Q: What does one-shot HSE06 on r2SCAN+rVV10 orbitals and geometries give for an isolated slab with 8 metal-atom layers built from bulk P42/nmc ZrO$_{2}$ in the (112) orientation (Miller indices referred to a 3.6 × 3.6 × 5.2 Å cell, 3 H$_{2}$O adsorbed per 37 Å² surface cell on each side) (remark: this method missed its lab check; it may have no barrier to the lower form; some molecules are loosely bound and turn easily; sensitive to the arrangement of H; only metastable; the k-mesh can miss a band edge)?
A: The ionisation potential from the bulk valence band maximum averaged over the two faces is 7.96 eV.

Task: estimate the r2SCAN+rVV10 result for an unsupported 6-cation-layer (010) slab cleaved from ferroelectric o-Hf$_{0.5}$Zr$_{0.5}$O$_{2}$ (Pca21) (polarization along c, alternating Hf and Zr planes, 1 O per 27 Å² cell on each surface replaced by 2 F each) (remark: the same calculation in HSE06 missed its lab check; the k-mesh can miss a band edge).
Answer: ionisation potential from the bulk valence band maximum averaged over the two faces 8.91 eV